Simulation summary

crystal, space group, method, remark, result
CuSc8Al7F48, P-1, DFT-r2SCAN, -, volume 13 Å³ per atom
Lu2SiO5, C2/c, "HSE06, of the electrons alone, at long wavelengths", -, birefringence 0.031; refractive index 1.750
monoclinic HoBa2Cl7, "P2_1/c, no. 14", DFT-HSE06, 4f levels left out, theoretical least direct gap 6.37 eV; theoretical band gap with spin-orbit coupling 6.23 eV
Ca16FeSi7O32, P1, DFT-r2SCAN, the magnetic order is undecided, magnetic moment 0.1 μB per atom